GeSb2S4, sheet, on the lattice of GeSb2Se4
functional: MS2
remark: doubtful
work function: 5.29 eV

Sr2HfSnO6 (C2/m), pressure: 8 GPa
functional: MACE-MPA-0 (machine-learned potential)
volume: 13.1 Å³/atom

Cu2TaN2Br (P-6m2)
functional: LDA
energy of formation: -0.38 eV/atom

PbGeSe2 (P4/mmm)
functional: LDA
energy of formation: -0.30 eV/atom

Sr4MoFe3O12 (P4/mmm), +1.5% uniaxial strain parallel to [100]
functional: PBEsol
lattice constant c: 7.623 Å
density: 5.808 g/cm³
mean distance to the nearest neighbour: 2.058 Å
shortest distance from Mo to its first shell of neighbours: 1.908 Å
longest distance from Mo to its first shell of neighbours: 1.914 Å
mean transverse strain: -0.403 %

spinel Co3O4, ε_biax = +0.8% in the (111) plane
functional: PW91
largest spin moment on one atom: 2.258 μB
experimental value: Co3O4 (spinel, Fd-3m): ordered moment 3.26 μB (for Co, 4.2 K, Co2+ on tetrahedral A sites)

Mo3Al5 (P4/mmm), +4.5% shear deformation between [110] and [001]
functional: MACE-MPA-0 (machine-learned potential)
energy relative to the unstrained cell: 6.790 meV/atom
shear stress: 3.205 GPa

2H-GaSb, +1.2% uniaxial strain parallel to [11-20]
functional: SevenNet-l3i5 (machine-learned potential)
lowest optical phonon at the zone centre (negative if imaginary): 42.77 cm⁻¹

ST12 Ge
functional: Tersoff (force field)
lowest optical phonon at the zone centre (negative if imaginary): 53.02 cm⁻¹

cubic antiperovskite Na3OI, ε_biax = -2.4% in the (001) plane
functional: PBE
energy relative to the unstrained cell: 5.093 meV/atom
mean in-plane stress, positive in tension: -1.627 GPa

ordered ScIn0.5Al0.5O3 (R3), R3-type order, 100% pairs of dissimilar atoms
functional: SevenNet-l3i5 (machine-learned potential)
energy relative to the R3 order with 46% unlike pairs: 1.254 meV/atom

ordered Sn0.5Ge0.5S1.5Se0.5 (P1), +3% (001) biaxial strain, out-of-plane dimension fixed
functional: r2SCAN
remark: doubtful
hole mass (harmonic mean over directions): 1.283 m_e